DFT results

According to DFT-HSE06, SrMoS3 [Pm-3m] (at 3 GPa) has a mean atomic volume of 21 Å3/atom.

At the DFT-r2SCAN level, Ba1 La2 O2 [I4/mmm] (+3% (110) biaxial strain) shows a mean atomic volume of 36 Å3/atom.